Calculated properties

| formula | system | theory | remark | penetration of the Fermi level into the rigid conduction band of the undoped host filled with as many electrons [eV] | D(EF) for rigid bands of the pure host at matched electron density [per eV per cm³] |
|---|---|---|---|---|---|
| Zn2SnO4 (P4122) with Si on 3.12% of the Zn sites (7.7×10²⁰ cm⁻³) | periodic array of neutral dopants, site beside 4 O, at the undoped r2SCAN lattice, site symmetry 2, no spin-orbit coupling | TASK on r2SCAN geometries | not checked against measurements; another form is close in energy, and other methods may prefer it | 1.286 | 2.3e+21 |
| bulk GaSb (F-43m) in which 1.56% of the antimony sites are occupied by tellurium (impurity density 2.7×10²⁰ cm⁻³) | neutral dopants in a periodic supercell, lattice constants fixed at the undoped r2SCAN+rVV10 values, without SOC | LAK on r2SCAN geometries | not checked against measurements | 0.349 | 2e+21 |
| InGaZnO4 (R3m) with Sb on 25% of the Zn sites (3.1×10²¹ cm⁻³) | crystal with Ga and Zn in separate layers, periodic array of neutral dopants, at the undoped r2SCAN lattice, site symmetry 1, no spin-orbit coupling | r²SCAN | not checked against measurements; the host is distorted throughout the cell; another form is close in energy, and other methods may prefer it | 1.979 | 3.4e+21 |
| F-43m AlP with [Sn_Al] = 1.5×10²¹ cm⁻³ (6.25% of Al sites) | periodic dopants in charge state q = 0, undoped lattice parameters from r2SCAN, w/o SOC | r²SCAN | not checked against measurements | 0.517 | 5.4e+21 |